Simulation summary

Within GGA-PBEsol, HfWO4(010) (Cmmm) (film thickness 6.9 Å) is found to have a surface energy of 0.97 J/m2.

A S-on-C substitution (site 3 of 3) in Hf3Nb2C5 (C2/m) (site fraction 1/15) was studied in r²SCAN, where its lattice constant a equals 5.658 Å, its lattice constant b equals 3.266 Å, its lattice constant c equals 13.46 Å, its mean distance from the doped site to its 6 nearest neighbours equals 2.512 Å and its change in volume per atom equals 3.082 %.

Within GGA-PBE, a Ge-on-Al substitution in CuAu-ordered InAlAs2 (1-in-8 doping, with +3% equibiaxial strain parallel to (001)) is found to have a substitution energy of 1.46 eV.

Within PET-OMAD-S (machine-learned potential), a Ge-on-Si substitution (site 1 of 4) in ZrTi2PtSi4 (Pm) (site fraction 1/16) is found to have a substitution energy of 0.62 eV.

A Cu-on-Ir substitution in IrCo3Si4 (R3) (site fraction 1/4) was studied in PET-OMat-S (machine-learned potential), where its substitution energy equals 1.52 eV.

Within HSE06@PBE, the (10-10) surface of InGa5P3As3 (P31m) (18.1 Å film) is found to have an ionization energy of 5.32 eV.

HgCdSeTe (Pmm2) was studied in Stillinger-Weber (force field), where its volume equals 30.8 Å³/atom.

Within GGA-PBE, YSc2AlN4 (Cmmm) is found to have a shear modulus (Hill average) of 122.7 GPa, a Young's modulus (Hill average) of 303.2 GPa, a highest zone-centre vibration of the computed cell of 623.8 cm⁻¹, a Poisson's ratio (Hill average) of 0.235, a longitudinal speed of sound in a polycrystal of 8.691 km/s and a transverse speed of sound in a polycrystal of 5.113 km/s.

A S-on-N substitution (site 5 of 8) in GeSi2N4 (Pm) (site fraction 1/16) was studied in GGA-PBEsol, where its lattice constant a equals 7.886 Å, its lattice constant b equals 2.999 Å, its lattice constant c equals 7.930 Å, its mean distance from the doped site to its 3 nearest neighbours equals 2.193 Å and its change in volume per atom equals 4.595 %.

Within rev-vdW-DF2, HfZr3 (P63/mmc) is found to have a density of states within about 0.4 eV of the Fermi level of 0.995 states/eV per atom.

Within GGA-PBEsol, Pt3Ni5Ge2Si2 (P3m1) is found to have a density of states within about 0.4 eV of the Fermi level of 0.428 states/eV per atom.

A Mg-on-Li substitution in Li2PNO6 (R32) (site fraction 1/8) was studied in r²SCAN, where its theoretical widest gap near the Fermi level equals 3.300 eV and its theoretical gap between filled and empty levels equals 0.000 eV.

RhRu2(10-10) (P-3m1) (film thickness 11.7 Å) was studied in DFT-LDA, where its density of states within about 0.2 eV of the Fermi level equals 1.220 states/eV per atom.

Within HSE06@PBE, InAl3N4(010) (Cm) (film thickness 6.4 Å) is found to have an electron affinity of 3.49 eV.

Mg2SiGeO6 (Cm) was studied in GGA-PBE, where its theoretical widest gap near the Fermi level equals 3.179 eV and its theoretical gap between filled and empty levels equals 3.179 eV.

W2MoTaN4(11-20) (P3m1) (film thickness 7.2 Å) was studied in GGA-PBE, where its surface energy equals 2.52 J/m2.